crystal & method & remark & result \\
\hline
InAs/AlAs0.125Sb0.875 on GaSb(001) & HSE06+SOC & - & electron barrier from InAs into AlAs$_{0.125}$Sb$_{0.875}$ 1.38 eV; hole barrier from InAs into AlAs$_{0.125}$Sb$_{0.875}$ -0.131 eV; calculated band gap of InAs 0.263 eV; calculated band gap of AlAs$_{0.125}$Sb$_{0.875}$ 1.51 eV \\
Ga$_{0.5}$In$_{0.5}$P/In$_{0.0625}$Al$_{0.9375}$As$_{0.6875}$P$_{0.3125}$ on GaAs(001) & HSE06+SOC & - & electron barrier from Ga0.5In0.5P into In0.0625Al0.9375As0.6875P0.3125 -0.120 eV; hole barrier from Ga0.5In0.5P into In0.0625Al0.9375As0.6875P0.3125 0.139 eV; calculated band gap of Ga0.5In0.5P 1.94 eV; calculated band gap of In$_{0.0625}$Al$_{0.9375}$As$_{0.6875}$P$_{0.3125}$ 1.96 eV \\
GaSb/In$_{0.8125}$Al$_{0.1875}$As$_{0.5}$Sb$_{0.5}$ on GaSb(001) & HSE06+SOC & - & electron barrier from GaSb into In$_{0.8125}$Al$_{0.1875}$As$_{0.5}$Sb$_{0.5}$ -0.376 eV; hole barrier from GaSb into In$_{0.8125}$Al$_{0.1875}$As$_{0.5}$Sb$_{0.5}$ 0.220 eV; calculated band gap of GaSb 0.589 eV; calculated band gap of In$_{0.8125}$Al$_{0.1875}$As$_{0.5}$Sb$_{0.5}$ 0.433 eV \\
Ge/In$_{0.375}$Al$_{0.25}$Ga$_{0.375}$P on GaAs(110) & HSE06+SOC & this method failed a lab check: barrier for electrons & electron barrier from Ge into In$_{0.375}$Al$_{0.25}$Ga$_{0.375}$P 0.353 eV \\
GaSb/In$_{0.125}$Al$_{0.625}$Ga$_{0.25}$Sb on AlSb(001) & HSE06+SOC & - & electron barrier from GaSb into In$_{0.125}$Al$_{0.625}$Ga$_{0.25}$Sb 0.533 eV; hole barrier from GaSb into In$_{0.125}$Al$_{0.625}$Ga$_{0.25}$Sb 0.290 eV; calculated band gap of GaSb 0.466 eV; calculated band gap of In$_{0.125}$Al$_{0.625}$Ga$_{0.25}$Sb 1.29 eV \\
Al$_{0.1875}$Ga$_{0.8125}$As$_{0.25}$P$_{0.75}$/GaP on GaP(110) & HSE06+SOC & - & electron barrier from Al$_{0.1875}$Ga$_{0.8125}$As$_{0.25}$P$_{0.75}$ into GaP 0.158 eV; hole barrier from Al$_{0.1875}$Ga$_{0.8125}$As$_{0.25}$P$_{0.75}$ into GaP 0.120 eV; calculated band gap of Al$_{0.1875}$Ga$_{0.8125}$As$_{0.25}$P$_{0.75}$ 1.94 eV; calculated band gap of GaP 2.22 eV \\
In$_{0.125}$Al$_{0.625}$Ga$_{0.25}$As$_{0.25}$Sb$_{0.75}$/Ga$_{0.9375}$In$_{0.0625}$Sb on Al$_{0.8125}$Ga$_{0.1875}$Sb(001) & HSE06+SOC & - & electron barrier from In0.125Al0.625Ga0.25As0.25Sb0.75 into Ga0.9375In0.0625Sb -0.409 eV; hole barrier from In0.125Al0.625Ga0.25As0.25Sb0.75 into Ga0.9375In0.0625Sb -0.351 eV; calculated band gap of In$_{0.125}$Al$_{0.625}$Ga$_{0.25}$As$_{0.25}$Sb$_{0.75}$ 1.20 eV; calculated band gap of Ga0.9375In0.0625Sb 0.442 eV \\
Ga$_{0.5625}$Al$_{0.4375}$N/Ga$_{0.125}$Al$_{0.875}$N on Al$_{0.25}$Ga$_{0.75}$N(10$\bar{1}$0) & HSE06+SOC & - & electron barrier from Ga0.5625Al0.4375N into Ga0.125Al0.875N 0.525 eV; calculated band gap of Ga0.5625Al0.4375N 4.08 eV; calculated band gap of Ga0.125Al0.875N 4.93 eV \\